Computed values

[r2SCAN+rVV10] ordered Ge₀.₅Si₀.₅C (P-6m2, no. 187): V/N = 15.1 Å³/atom